First-principles data

| Compound | Space group | Case | Method | Result |
|---|---|---|---|---|
| PdNiSi2 | #99 | at a pressure of 1.5 GPa | DFT-PBEsol | lattice constant a 3.210 Å; lattice constant c 4.890 Å; density 7.295 g/cm³; mean distance to the nearest neighbour 2.356 Å; shortest distance from Ni to its first shell of neighbours 2.306 Å; longest distance from Ni to its first shell of neighbours 2.775 Å |
| Zn2Cd3Sn3O8 | P4mm | - | rev-vdW-DF2 | lattice constant a 4.022 Å; lattice constant c 16.23 Å; density 6.022 g/cm³; mean distance to the nearest neighbour 2.164 Å |